Computed values

[DFT (r2SCAN)] L12 Ni3Sn (space group Pm-3m), iridium-for-nickel substitution, 16.7% Ir-doped: unit-cell edge length a = 3.749 Å, average of the 12 shortest interatomic distances from the doping site = 2.651 Å, relative change in mean atomic volume = 5.052 %
[DFT (PBEsol)] MoSi2-type Au2Al: DOS near EF (about ±0.4 eV) = 0.234 states/eV per atom
[DFT (r2SCAN)] LaIrSbO (space group P4/nmm), (100) surface, 8.4 Å film: DOS near EF (about ±0.2 eV) = 0.215 states/eV per atom
[hybrid DFT (HSE06)] La2NiAgZn (space group P21/m): formation energy per atom = -0.34 eV/atom
[DFT (LDA)] Pt2Sn3 (space group P63/mmc), silver-for-tin substitution (10-fold site), 16.7% Ag-doped: DOS near EF (about ±0.4 eV) = 0.352 states/eV per atom
[SevenNet-l3i5+D3(BJ) (machine-learned potential)] ordered Zr0.5Ti0.5O2 (space group C2/m), (001) facet, thickness t = 7.2 Å: surface energy = 1.47 J m-2
[DFT (PBEsol)] Sc2Ti2CBi2, (001) film, about 15 Å thick (on the ordered crystal's own axes), with Lu for the outermost Sc: calculated VBM–CBM gap = 0.00 eV
[HISS] Mo4AlS8 (space group I-4m2), (001) facet, thickness t = 9.7 Å (remark: doubtful: this k-mesh is coarse for a metal): E_vac − E_CBM = 4.75 eV
[rev-vdW-DF2] Mo3VS6Se2 (space group Pm), neutral selenium vacancy (next to 1 Mo and 2 V), 24-atom simulation cell (remark: doubtful: the average over energy may be far from the value at the Fermi level itself, and can even change the other way): DOS near EF (about ±0.4 eV) = 0.242 states/eV per atom
[r2SCAN+D3(BJ)-ATM] W3Mo2S5Se5 (space group Cm), two-dimensional crystal, 2 monolayers: cleaving energy = 0.33 J m-2
[MS0] Ba3ScPb2O9 (space group P-3m1), antimony-for-lead substitution, 1 out of 4: DOS near EF (about ±0.4 eV) = 0.551 states/eV per atom
[MS2] Ca3NSb (space group P63/mmc), tin-for-antimony substitution, 1 out of 6: calculated widest gap in the density of states around EF = 0.625 eV, calculated energy gap between occupied and unoccupied states = 0.000 eV
[DFT (PBEsol)] BaAu3Si (space group I4mm), lithium-for-gold substitution (9-fold site), 1 out of 15: DOS near EF (about ±0.4 eV) = 0.413 states/eV per atom
[DFT (PBEsol)] Pt3CuAl2 (space group P4/mmm): bulk modulus = 210 GPa
[DFT (PBEsol)] Ti4MnSe8 (space group I-4m2), neutral selenium vacancy (3-fold site), 26-atom simulation cell: mean radial displacement of the defect's first coordination shell (positive outward) = 0.531 Å, greatest distance moved by any host atom = 0.598 Å
[DFT (r2SCAN)] GaAlS2Se (space group Cm): unit-cell edge length a = 12.43 Å, lattice parameter b = 3.752 Å, lattice constant c = 5.479 Å
[DFT (PBEsol)] V2Mn3CoSi2 (space group R3m), nickel-for-cobalt substitution, 1 out of 4: ΔE_sub = 0.51 eV
[hybrid DFT (HSE06)] LaAl4 (space group I4/mmm): DOS near EF (about ±0.4 eV) = 0.409 states/eV per atom
[hybrid DFT (HSE06)] V7Rh (space group I4/mmm), (100) facet, thickness t = 6.3 Å (remark: doubtful: it includes the strain energy of another functional's geometry): surface energy = 3.00 J m-2
[PBEsol+DMFT] double perovskite LiLa2MoO6: largest long-lived d-shell local moment in the paramagnetic state = 0.819 μ_B, highest instantaneous on-site magnetic moment of the d electrons = 1.620 μ_B
[DFT (PBEsol)] Cs2BiF6 (space group P-3m1): bulk modulus = 21 GPa
[WC] AlGa3P2As2 (space group I4/mmm): DOS near EF (about ±0.4 eV) = 0.464 states/eV per atom
[DFT (r2SCAN)] CaAu4Al8Si (space group P4mm), silver-for-gold substitution (site 4 of 4), 1 out of 8 (remark: doubtful): DOS near EF (about ±0.4 eV) = 0.254 states/eV per atom
[hybrid DFT (HSE06)] Mn2Co3Ge (space group P-3m1), (10-10) facet, thickness t = 3.5 Å (remark: doubtful): electron work function = 4.18 eV